DFT results

- Al3PAs2 in Imm2, orthorhombic: MVS reciprocal of the direction-averaged inverse hole effective mass 0.340 m0
- Cs4BeP2 in R-3m, rhombohedral: BEEF-vdW reciprocal of the direction-averaged inverse hole effective mass 1.392 m0
- KAgAcScSe4 in P2/m, monoclinic: EV93 (remark: doubtful) reciprocal of the direction-averaged inverse hole effective mass 0.473 m0
- BiYF6 in Fm-3m, cubic: LDA (remark: doubtful) reciprocal of the direction-averaged inverse hole effective mass 0.732 m0
- Sc2PbSnO6 in R3, rhombohedral: optB88-vdW reciprocal of the direction-averaged inverse hole effective mass 3.055 m0
- RbNa5H6 in P-62m, hexagonal: r2SCAN (remark: doubtful) reciprocal of the direction-averaged inverse hole effective mass 1.565 m0
- ordered AlSe0.5S0.5 in R3m, rhombohedral: rev-vdW-DF2 reciprocal of the direction-averaged inverse hole effective mass 0.505 m0, G_H 19.50 GPa, modulus of elasticity (Hill average) 48.64 GPa, elastic tensor component C11 100.5 GPa, elastic tensor component C12 26.64 GPa
- Y4Te3Se4 in C2/m, monoclinic: TM (remark: doubtful) reciprocal of the direction-averaged inverse hole effective mass 0.368 m0
- LaYTl2Te3S in Pm: LDA reciprocal of the direction-averaged inverse hole effective mass 0.334 m0
- HfAuIn in F-43m, cubic: LDA reciprocal of the direction-averaged inverse hole effective mass 0.538 m0
- CaAgSCl in R-3m, rhombohedral: TM reciprocal of the direction-averaged inverse hole effective mass 0.995 m0
- MgCd3TeS2Se in Pm, monoclinic: r²SCAN+D3(BJ)-ATM reciprocal of the direction-averaged inverse hole effective mass 0.465 m0